Relaxed structures from a DFT study of interstitial O near the interface of SiO2 on 4H-SiC(1-100)

They can include metastable forms and reference structures, such as a clean host or a free molecule. Learned potentials proposed many of the starting structures, and made any amorphous part.

A periodic cell (C80H4O70Si112), relaxed in r2SCAN:
266
Lattice="12.3112 0 0 0 10.0772 0 -0.1149 0.7693 25.09" pbc="T T T"
Si 7.63 5.162 0.178
Si 4.532 5.279 0.17
C 7.761 7.07 0.2
C 1.491 7.184 0.231
C 4.606 7.192 0.15
H 3.038 10.033 0.171
Si 10.753 5.148 0.344
Si 1.483 5.294 0.309
C 10.743 7.041 0.364
C 6.08 4.577 1.047
Si 6.164 7.773 1.05
Si 6.099 2.693 1.133
Si 3.031 2.785 1.123
C 9.159 4.545 1.126
Si 3.057 7.766 1.123
Si 9.189 2.701 1.223
Si 12.299 2.654 1.156
C 12.304 4.54 1.172
C 3.038 4.679 1.182
Si 9.215 7.761 1.193
Si 12.283 7.763 1.177
C 3.046 9.634 1.195
C 12.238 9.642 1.189
C 6.17 9.657 1.156
C 9.195 9.656 1.175
Si 1.502 0.198 2.038
Si 4.596 0.206 2.019
C 1.531 2.091 2.031
C 4.555 2.105 2.004
Si 7.668 0.193 2.085
Si 10.726 0.189 2.092
C 7.637 2.09 2.066
C 10.747 2.084 2.071
Si 6.114 5.221 2.871
Si 9.184 5.217 2.913
Si 12.286 5.206 2.946
Si 3.048 5.255 2.945
C 3.055 7.143 2.915
C 6.15 7.121 2.851
C 9.21 7.113 2.946
C 12.288 7.107 2.939
Si 1.516 2.712 3.815
Si 4.574 2.715 3.797
Si 7.654 2.711 3.826
Si 10.744 2.708 3.833
C 1.514 4.602 3.84
C 4.589 4.606 3.804
C 7.647 4.599 3.8
C 10.73 4.596 3.816
Si 7.666 7.74 3.808
Si 10.75 7.737 3.833
Si 1.515 7.752 3.821
Si 4.605 7.757 3.78
C 1.502 9.64 3.82
C 4.597 9.646 3.803
C 7.67 9.629 3.844
C 10.738 9.626 3.851
Si 3.049 0.19 4.697
Si 6.126 0.193 4.706
Si 9.205 0.187 4.732
Si 12.282 0.19 4.721
C 3.046 2.086 4.7
C 6.115 2.087 4.692
C 9.202 2.085 4.717
C 12.284 2.087 4.711
Si 1.507 5.232 5.615
Si 4.59 5.233 5.582
Si 7.66 5.232 5.584
Si 10.738 5.231 5.596
C 1.511 7.127 5.606
C 4.598 7.13 5.571
C 7.668 7.124 5.588
C 10.747 7.122 5.608
Si 3.043 2.712 6.472
Si 6.125 2.711 6.46
Si 9.209 2.712 6.493
Si 12.277 2.713 6.486
C 3.054 4.603 6.495
C 6.121 4.599 6.466
C 9.204 4.602 6.484
C 12.269 4.603 6.498
Si 3.058 7.749 6.48
Si 9.208 7.75 6.49
Si 12.28 7.749 6.502
Si 6.134 7.752 6.471
C -0.031 9.637 6.498
C 3.046 9.638 6.479
C 6.131 9.64 6.481
C 9.213 9.638 6.504
C 4.588 2.086 7.331
C 1.497 2.087 7.362
C 7.664 2.088 7.357
C 10.75 2.095 7.4
Si 1.506 10.269 7.378
Si 4.588 10.268 7.354
Si 7.671 10.271 7.372
Si 10.751 10.273 7.398
Si 6.123 5.233 8.236
C 6.143 7.125 8.244
Si 3.054 5.231 8.282
Si 9.208 5.236 8.265
Si 12.262 5.233 8.283
C -0.039 7.126 8.291
C 3.059 7.125 8.27
C 9.21 7.129 8.269
Si 1.488 2.705 9.133
Si 4.593 2.714 9.085
Si 7.664 2.717 9.126
C 7.655 4.605 9.105
Si 4.619 7.741 9.14
C 4.593 9.626 9.123
C 7.68 9.643 9.148
Si 10.753 2.721 9.191
C 1.49 4.595 9.152
C 4.609 4.603 9.171
C 10.728 4.613 9.214
Si 1.512 7.751 9.157
Si 7.674 7.758 9.152
Si 10.729 7.756 9.188
C 1.499 9.637 9.162
C 10.756 9.645 9.18
C 3.052 2.056 9.922
C 6.11 2.084 9.966
C 9.197 2.089 10.028
Si 3.058 10.236 10.014
Si 6.126 10.276 9.993
C -0.014 2.104 10.118
Si -0.025 10.277 10.095
Si 9.218 10.283 10.051
Si 1.486 5.242 10.919
Si 7.647 5.245 10.854
C 1.516 7.134 10.938
C 4.659 7.124 10.926
C 7.678 7.144 10.94
Si 4.649 5.231 10.986
Si 10.721 5.266 11.022
C 10.708 7.159 11.001
Si 3.038 2.707 11.622
Si 6.068 2.695 11.72
C 3.036 4.596 11.75
Si 9.213 2.697 11.8
C 9.125 4.573 11.781
Si 3.109 7.708 11.778
Si -0.033 7.768 11.821
Si 6.165 7.813 11.823
C 3.072 9.578 11.802
C 6.134 9.687 11.758
C 9.222 9.704 11.844
Si -0.012 2.758 11.939
C 6.208 4.568 11.877
C -0.04 4.653 11.925
Si 9.169 7.827 11.882
C -0.024 9.632 11.9
C 4.52 2.101 12.598
C 7.605 2.135 12.631
C 1.618 2.055 12.667
C 10.735 2.094 12.73
Si 1.567 10.225 12.704
Si 4.592 10.288 12.657
Si 7.645 10.35 12.659
Si 10.758 10.297 12.816
O 8.708 4.956 13.155
O 3.286 6.937 13.231
O 12.229 7.099 13.322
Si 7.168 4.462 13.549
Si 2.998 5.346 13.455
O 6.357 7.506 13.456
O 8.948 7.582 13.519
Si 0.088 5.499 13.611
H 10.666 2.492 13.753
O 7.317 2.844 13.892
O 2.137 2.525 13.969
Si 3.782 2.789 14.137
H 4.628 9.83 14.062
O 1.57 5.252 14.197
O 1.706 9.706 14.233
O 7.591 9.754 14.175
O 4.021 4.419 14.327
Si 7.62 8.125 14.319
O 10.806 9.833 14.4
O 11.391 5.037 14.781
O 6.72 5.123 14.927
O 4.244 2.107 15.5
O 2.789 7.719 15.731
Si 1.744 8.969 15.67
O 7.571 7.913 15.921
Si 11.171 9.371 15.92
O 0.216 8.469 15.953
Si 11.352 4.572 16.328
O 11.107 2.972 16.388
Si 6.15 5.186 16.44
O 5.078 6.401 16.461
O 9.9 8.661 16.629
Si 3.981 7.513 16.827
O 2.271 10.063 16.76
O 11.541 0.52 16.888
Si 4.242 2.846 16.942
O 5.543 3.791 17.007
O 10.068 5.246 17.022
O 2.996 3.867 17.122
O 0.445 4.863 17.123
O 4.622 9.012 17.088
Si 8.384 8.568 17.188
O 7.431 5.411 17.374
Si 11.761 1.969 17.48
O 1.004 2.368 17.697
Si 3.587 10.135 17.723
Si 1.553 3.89 17.837
O 4.182 1.557 17.932
O 7.709 9.9 17.884
Si 8.848 5.237 18.079
O 3.227 7.09 18.202
O 8.172 7.622 18.54
O 11.103 2.155 18.936
O 8.869 3.938 19.024
O 9.11 6.608 18.979
O 3.196 9.574 19.196
O 1.781 4.301 19.38
Si 7.956 10.18 19.51
Si 3.304 7.987 19.554
O 9.545 9.786 19.597
O 7.786 1.695 19.952
O 4.766 7.699 20.163
O 11.643 8.106 20.342
Si 8.546 3.103 20.383
O 2.034 7.59 20.442
O 6.945 9.265 20.434
Si 11.306 2.11 20.543
Si 10.635 9.342 20.709
Si 1.194 4.312 20.886
O 11.558 10.652 20.998
O 9.912 2.673 21.139
O 0.203 3.044 21.062
O 0.371 5.705 21.076
Si 0.572 7.317 21.066
Si 6.076 8.014 21.054
O 6.909 6.634 21.248
O 7.847 4.178 21.412
O 2.441 4.136 21.942
O 9.642 8.992 21.932
Si 7.82 5.637 22.152
O 9.244 6.437 22.351
O 5.478 8.32 22.522
O 0.604 7.892 22.566
Si 9.363 7.906 23.061
O 2.93 8.957 23.104
Si 2.746 4.504 23.488
Si 1.398 8.787 23.632
Si 4.469 8.921 23.604
O 7.331 5.448 23.706
O 0.766 10.304 23.678
O 4.967 10.486 23.731
O 4.096 5.416 23.75
O 7.646 0.905 23.854
O 10.495 0.876 23.884
O 1.46 5.419 23.901
O 7.986 8.249 23.9
H 10.698 5.496 24.025
O 10.642 8.142 24.038
Si 6.169 1.115 24.549
Si 11.984 1.04 24.559
Si 9.071 1.209 24.595
O 2.861 3.259 24.567
O 5.955 2.725 24.744
O -0.089 2.659 24.765
O 9.081 2.832 24.811

A periodic cell (C80H4O70Si112), relaxed in r2SCAN:
266
Lattice="12.3112 0 0 0 10.0772 0 -0.1149 0.7693 25.09" pbc="T T T"
C 4.611 7.187 0.136
Si 7.626 5.176 0.186
Si 4.549 5.269 0.177
C 7.775 7.08 0.186
C 1.488 7.166 0.199
H 3.037 10.035 0.172
Si 10.764 5.14 0.343
Si 1.503 5.269 0.288
C 10.752 7.036 0.357
Si 6.169 7.776 1.038
Si 6.105 2.695 1.145
C 9.162 4.544 1.119
C 6.089 4.58 1.067
Si 3.055 7.758 1.107
Si 12.304 2.647 1.155
Si 9.191 2.699 1.224
Si 3.043 2.773 1.153
C 0.007 4.532 1.163
C 3.05 4.67 1.186
Si 9.222 7.762 1.185
Si 12.29 7.753 1.17
C 3.046 9.627 1.192
C 12.24 9.634 1.187
C 6.169 9.658 1.16
C 9.193 9.655 1.185
Si 1.502 0.192 2.039
Si 4.595 0.202 2.024
C 1.532 2.084 2.037
C 4.566 2.1 2.022
Si 7.667 0.192 2.093
Si 10.729 0.186 2.094
C 7.641 2.088 2.071
C 10.75 2.082 2.069
C 6.155 7.121 2.844
Si 6.118 5.222 2.88
Si 9.188 5.216 2.909
Si 12.295 5.201 2.94
Si 3.053 5.252 2.946
C 3.056 7.14 2.904
C 9.214 7.112 2.938
C 12.294 7.102 2.934
Si 1.516 2.708 3.82
Si 4.579 2.713 3.808
Si 7.658 2.71 3.831
Si 10.748 2.706 3.832
C 1.518 4.598 3.84
C 4.591 4.605 3.809
C 7.653 4.599 3.802
C 10.736 4.594 3.809
Si 1.518 7.749 3.818
Si 7.669 7.74 3.805
Si 10.754 7.735 3.829
Si 4.606 7.756 3.775
C 1.503 9.637 3.82
C 4.598 9.643 3.804
C 7.671 9.628 3.848
C 10.741 9.624 3.851
Si 3.05 0.188 4.699
Si 6.126 0.191 4.709
Si 9.208 0.186 4.733
Si 12.284 0.188 4.722
C 3.048 2.084 4.703
C 6.119 2.085 4.697
C 9.206 2.084 4.717
C 12.285 2.086 4.713
Si 1.508 5.231 5.615
Si 4.59 5.233 5.585
Si 7.663 5.232 5.585
Si 10.741 5.23 5.593
C 1.513 7.126 5.604
C 4.599 7.13 5.567
C 7.67 7.124 5.585
C 10.749 7.121 5.605
Si 3.043 2.712 6.475
Si 6.126 2.711 6.463
Si 9.211 2.712 6.492
Si 12.277 2.713 6.487
C 3.053 4.602 6.497
C 6.122 4.599 6.465
C 9.208 4.602 6.482
C 12.27 4.603 6.498
Si -0.03 7.748 6.501
Si 3.059 7.748 6.48
Si 9.209 7.75 6.488
Si 6.134 7.752 6.47
C -0.03 9.636 6.498
C 3.046 9.637 6.479
C 6.13 9.639 6.481
C 9.214 9.638 6.503
C 4.588 2.085 7.33
C 1.496 2.087 7.363
C 7.666 2.087 7.355
C 10.751 2.096 7.4
Si 1.506 10.269 7.378
Si 4.587 10.267 7.356
Si 7.671 10.271 7.371
Si 10.751 10.273 7.397
Si 6.121 5.233 8.234
C 6.142 7.126 8.243
Si 3.051 5.231 8.284
Si 9.209 5.237 8.264
Si 12.261 5.234 8.284
C 3.059 7.126 8.269
C 9.21 7.13 8.268
C 12.272 7.127 8.29
Si 1.485 2.708 9.134
Si 4.59 2.714 9.083
Si 7.663 2.717 9.123
C 7.655 4.605 9.097
Si 4.618 7.741 9.143
C 4.591 9.625 9.124
C 7.677 9.643 9.144
Si 10.751 2.724 9.19
C 1.486 4.598 9.157
C 4.606 4.603 9.168
C 10.728 4.616 9.216
Si 1.511 7.752 9.157
Si 7.673 7.758 9.152
Si 10.729 7.758 9.189
C 1.499 9.639 9.16
C 10.755 9.647 9.178
C 3.05 2.057 9.921
C 6.108 2.081 9.958
C 9.195 2.09 10.023
Si 3.056 10.237 10.016
Si 6.125 10.274 9.993
Si 9.214 10.283 10.046
C -0.016 2.11 10.117
Si -0.026 10.282 10.09
Si 7.645 5.247 10.844
Si 1.479 5.247 10.929
C 1.515 7.138 10.938
C 4.659 7.125 10.93
C 7.676 7.145 10.94
Si 4.644 5.231 10.982
Si 10.718 5.27 11.027
C 10.707 7.163 11.003
Si 3.034 2.71 11.619
Si 6.064 2.689 11.71
Si 9.208 2.7 11.793
C 3.032 4.598 11.75
C 9.119 4.576 11.775
Si 3.107 7.708 11.783
Si -0.033 7.777 11.819
Si 6.167 7.815 11.831
C 3.068 9.579 11.805
C 6.132 9.688 11.759
C 9.215 9.706 11.835
Si -0.017 2.769 11.94
C 6.204 4.561 11.853
C -0.051 4.665 11.948
Si 9.167 7.829 11.885
C -0.025 9.64 11.888
C 4.516 2.1 12.593
C 7.602 2.132 12.624
C 1.611 2.06 12.66
C 10.729 2.102 12.72
Si 1.56 10.233 12.702
Si 4.589 10.288 12.656
Si 7.643 10.347 12.663
Si 10.751 10.306 12.791
O 8.695 4.959 13.147
O 3.284 6.936 13.238
O 12.245 7.124 13.325
Si 7.151 4.458 13.516
Si 2.992 5.343 13.458
O 6.365 7.52 13.463
O 8.951 7.585 13.521
Si 0.082 5.528 13.642
H 10.654 2.49 13.746
O 7.308 2.846 13.881
O 2.128 2.527 13.962
Si 3.773 2.781 14.132
H 4.626 9.832 14.061
O 1.568 5.255 14.206
O 1.693 9.732 14.237
O 7.595 9.755 14.182
O 4.008 4.409 14.328
Si 7.63 8.127 14.339
O 10.789 9.843 14.361
O 6.625 5.132 14.848
O 11.404 5.146 14.86
O 4.227 2.087 15.495
Si 1.707 9.021 15.687
O 2.725 7.749 15.754
O 7.596 7.889 15.939
Si 11.138 9.476 15.905
O 0.175 8.568 15.99
Si 11.339 4.777 16.438
Si 6.092 5.188 16.368
O 5.036 6.421 16.406
O 10.974 3.203 16.544
O 9.879 8.8 16.629
O 11.476 0.713 16.76
Si 3.95 7.531 16.808
O 2.244 10.113 16.775
Si 4.207 2.847 16.926
O 5.493 3.808 16.979
O 2.955 3.864 17.07
O 10.137 5.597 17.13
O 4.586 9.031 17.071
O 0.465 4.979 17.214
O 7.42 5.361 17.22
Si 8.423 8.469 17.247
Si 11.673 2.096 17.495
O 0.922 2.454 17.714
Si 3.562 10.149 17.731
O 4.156 1.574 17.942
Si 1.554 3.938 17.855
Si 8.771 5.666 18.004
O 7.675 9.755 17.962
O 3.256 7.082 18.209
O 8.6 7.266 18.353
O 11.034 2.164 18.971
O 8.828 4.511 19.15
O 3.19 9.558 19.203
O 1.911 4.262 19.403
Si 3.417 7.981 19.549
Si 7.896 10.371 19.486
O 9.459 10.023 19.652
O 7.79 1.953 19.761
O 4.94 7.778 20.036
O 11.855 8.868 19.976
O 11.866 7.408 20.068
Si 8.488 3.392 20.294
O 6.951 9.472 20.497
Si 11.223 2.296 20.572
O 2.307 7.477 20.587
Si 10.568 9.595 20.721
Si 1.374 4.18 20.924
O 0.262 3.026 21.031
Si 6.139 8.146 21.048
O 9.874 3.032 21.059
Si 0.822 7.136 21.103
O 11.305 0.841 21.25
O 0.643 5.56 21.291
O 7.034 6.809 21.254
O 7.668 4.254 21.423
O 9.732 8.812 21.826
O 2.593 3.934 21.991
Si 7.78 5.693 22.18
O 9.268 6.346 22.417
O 0.6 7.953 22.465
O 5.439 8.357 22.483
Si 9.42 7.844 23.05
O 2.918 8.979 23.109
Si 2.82 4.426 23.516
Si 1.38 8.791 23.603
Si 4.457 8.936 23.601
O 7.252 5.502 23.714
O 0.746 10.301 23.667
O 4.959 10.497 23.739
O 4.15 5.364 23.771
O 7.638 0.895 23.861
O 10.475 0.853 23.904
O 1.533 5.365 23.892
O 8.039 8.24 23.877
H 10.725 5.478 24.03
O 10.689 8.126 24.026
Si 11.972 1.032 24.559
Si 6.163 1.121 24.558
Si 9.057 1.203 24.611
O 2.901 3.204 24.612
O -0.095 2.65 24.763
O 5.96 2.731 24.754
O 9.073 2.827 24.813

A periodic cell (C80H4O70Si112), relaxed in r2SCAN:
266
Lattice="12.3112 0 0 0 10.0772 0 -0.1149 0.7693 25.09" pbc="T T T"
C 4.625 7.194 0.146
Si 7.633 5.186 0.18
Si 4.545 5.274 0.168
C 7.78 7.089 0.188
H 3.059 10.029 0.176
Si 10.77 5.157 0.325
Si 1.503 5.28 0.316
C 10.762 7.056 0.323
C 1.523 7.178 0.277
Si 6.181 7.781 1.048
Si 6.114 2.703 1.142
Si 3.05 2.778 1.143
C 6.091 4.587 1.055
C 9.17 4.558 1.113
Si 3.084 7.765 1.145
Si 0 2.655 1.151
Si 9.202 2.713 1.221
C 0.001 4.544 1.17
C 3.056 4.673 1.189
Si 9.234 7.772 1.175
Si 12.295 7.763 1.177
C 3.062 9.635 1.202
C 12.249 9.643 1.185
C 6.184 9.665 1.159
C 9.209 9.667 1.173
Si 1.512 0.2 2.039
Si 4.611 0.211 2.026
C 1.54 2.093 2.034
C 4.574 2.108 2.017
Si 7.682 0.2 2.088
Si 10.738 0.196 2.091
C 7.652 2.098 2.067
C 10.758 2.091 2.067
C 6.161 7.127 2.85
Si 6.122 5.227 2.875
Si 9.194 5.224 2.905
Si 12.292 5.208 2.944
C 3.071 7.143 2.928
C 9.221 7.121 2.931
C 12.291 7.109 2.938
Si 3.06 5.255 2.951
Si 1.522 2.715 3.818
Si 4.585 2.718 3.806
Si 7.665 2.717 3.829
Si 10.753 2.713 3.832
C 1.52 4.604 3.841
C 4.598 4.608 3.81
C 7.658 4.605 3.798
C 10.736 4.6 3.813
Si 7.677 7.746 3.804
Si 10.756 7.742 3.832
Si 1.522 7.754 3.821
Si 4.617 7.761 3.788
C 1.509 9.642 3.819
C 4.607 9.649 3.807
C 7.68 9.634 3.844
C 10.746 9.631 3.85
Si -0.022 0.193 4.721
Si 3.056 0.192 4.698
Si 6.135 0.196 4.709
Si 9.213 0.192 4.732
C -0.021 2.091 4.711
C 3.053 2.089 4.701
C 6.126 2.09 4.694
C 9.211 2.089 4.717
Si 1.509 5.235 5.616
Si 4.594 5.236 5.586
Si 7.665 5.236 5.583
Si 10.741 5.234 5.594
C 1.514 7.129 5.606
C 4.604 7.133 5.575
C 7.674 7.128 5.585
C 10.749 7.126 5.606
Si 3.045 2.714 6.473
Si 6.129 2.714 6.462
Si 9.213 2.715 6.492
Si 12.279 2.716 6.486
C 3.055 4.605 6.496
C 6.126 4.601 6.466
C 9.208 4.605 6.482
C 12.271 4.606 6.498
Si -0.03 7.752 6.502
Si 3.061 7.751 6.481
Si 6.138 7.754 6.473
Si 9.211 7.753 6.489
C -0.028 9.64 6.497
C 3.049 9.64 6.479
C 6.134 9.642 6.481
C 9.216 9.642 6.503
C 4.59 2.087 7.329
C 1.499 2.09 7.362
C 7.668 2.09 7.356
C 10.753 2.098 7.399
Si 1.508 10.272 7.377
Si 4.59 10.269 7.355
Si 7.673 10.273 7.372
Si 10.753 10.276 7.397
Si 6.121 5.234 8.235
C 6.142 7.126 8.244
Si 3.051 5.232 8.284
Si 9.207 5.238 8.265
Si 12.26 5.236 8.285
C 3.058 7.127 8.269
C 9.209 7.132 8.268
C 12.27 7.129 8.29
Si 1.485 2.708 9.133
Si 4.59 2.714 9.083
Si 7.662 2.717 9.124
C 7.654 4.605 9.1
Si 4.617 7.741 9.142
C 4.59 9.625 9.124
C 7.676 9.643 9.144
Si 10.75 2.724 9.19
C 1.486 4.598 9.156
C 4.605 4.603 9.169
C 10.726 4.616 9.216
Si 1.51 7.753 9.156
Si 7.672 7.758 9.153
Si 10.727 7.759 9.189
C 1.498 9.64 9.159
C 10.754 9.648 9.177
C 3.05 2.056 9.92
C 6.106 2.08 9.96
C 9.194 2.09 10.024
Si 3.054 10.236 10.016
Si 6.123 10.274 9.993
Si 9.211 10.283 10.046
C -0.018 2.11 10.115
Si -0.028 10.283 10.089
Si 7.641 5.245 10.847
Si 1.476 5.245 10.927
C 1.512 7.136 10.935
C 4.653 7.122 10.928
C 7.672 7.143 10.938
Si 4.64 5.228 10.984
Si 10.713 5.269 11.027
C 10.703 7.162 11.003
Si 3.029 2.706 11.619
Si 6.06 2.685 11.714
Si 9.203 2.697 11.796
C 3.027 4.595 11.751
C 9.114 4.573 11.779
Si 3.102 7.704 11.783
Si -0.036 7.778 11.813
Si 6.16 7.811 11.825
C 3.062 9.576 11.807
C 6.127 9.685 11.759
C 9.209 9.703 11.835
Si -0.022 2.766 11.938
C 6.2 4.558 11.858
C -0.054 4.664 11.946
Si 9.162 7.827 11.884
C -0.031 9.639 11.885
C 4.51 2.096 12.597
C 7.597 2.126 12.628
C 1.604 2.055 12.657
C 10.725 2.098 12.721
Si 1.552 10.228 12.703
Si 4.584 10.283 12.658
Si 7.637 10.34 12.667
Si 10.743 10.302 12.788
O 8.69 4.952 13.153
O 3.277 6.93 13.238
O -0.06 7.129 13.319
Si 7.145 4.453 13.523
Si 2.984 5.337 13.46
O 6.351 7.505 13.455
O 8.939 7.576 13.518
Si 0.076 5.533 13.635
H 10.652 2.485 13.748
O 7.302 2.84 13.885
O 2.116 2.525 13.958
Si 3.76 2.774 14.135
H 4.622 9.826 14.062
O 1.557 5.249 14.206
O 1.674 9.72 14.239
O 7.584 9.739 14.183
O 3.997 4.401 14.333
Si 7.613 8.11 14.334
O 10.767 9.828 14.355
O 11.379 5.174 14.843
O 6.622 5.12 14.86
O 4.189 2.068 15.498
O 2.689 7.721 15.749
Si 1.673 8.996 15.683
O 7.557 7.853 15.929
Si 11.095 9.446 15.9
O 0.139 8.546 15.983
O 10.957 3.177 16.444
Si 11.303 4.76 16.406
Si 6.068 5.161 16.375
O 5.004 6.389 16.411
O 9.83 8.771 16.616
O 11.416 0.676 16.769
Si 3.914 7.498 16.803
O 2.207 10.075 16.785
Si 4.176 2.823 16.932
O 5.468 3.775 16.971
O 2.939 3.857 17.094
O 10.098 5.555 17.123
O 4.551 8.998 17.073
O 0.424 4.951 17.197
Si 8.373 8.441 17.24
O 7.381 5.321 17.255
Si 11.64 2.09 17.43
O 0.902 2.414 17.611
Si 3.529 10.118 17.733
Si 1.509 3.899 17.828
O 4.121 1.543 17.942
O 7.599 9.721 17.937
Si 8.744 5.632 18.016
O 3.212 7.051 18.204
O 8.562 7.238 18.345
O 11.02 2.257 18.901
O 8.834 4.481 19.168
O 3.162 9.523 19.207
O 1.804 4.178 19.395
Si 3.399 7.945 19.543
O 11.165 8.345 19.536
Si 7.79 10.389 19.451
O 9.357 10.136 19.63
O 7.638 1.973 19.709
O 4.916 7.724 20.025
Si 8.444 3.339 20.285
Si 11.181 2.18 20.508
O 6.868 9.47 20.466
O 2.298 7.437 20.593
Si 10.471 9.467 20.578
O 11.961 8.191 20.781
Si 1.227 4.186 20.901
O 11.417 0.65 20.977
O 9.783 2.803 21.037
Si 6.109 8.124 21.033
O 0.13 3.021 21.075
O 0.475 5.616 21.099
O 7.021 6.798 21.238
Si 0.857 7.161 21.229
O 7.7 4.248 21.435
O 9.582 8.919 21.809
O 2.455 4.012 21.978
Si 7.794 5.702 22.168
O 9.267 6.398 22.392
O 5.411 8.329 22.469
O 0.805 7.686 22.728
Si 9.38 7.907 23.022
O 2.943 9.053 23.155
Si 2.767 4.445 23.51
Si 4.484 8.947 23.613
O 7.272 5.514 23.706
Si 1.442 8.783 23.702
O 0.721 10.253 23.656
O 5.008 10.498 23.726
O 4.102 5.388 23.755
O 7.661 0.916 23.855
O 10.493 0.882 23.872
O 1.48 5.354 23.927
O 8.005 8.259 23.879
H 10.729 5.485 24.014
O 10.664 8.168 23.99
Si 11.981 1.03 24.552
Si 6.192 1.132 24.557
Si 9.08 1.224 24.596
O 2.898 3.215 24.596
O -0.075 2.648 24.761
O 5.973 2.74 24.751
O 9.093 2.845 24.809
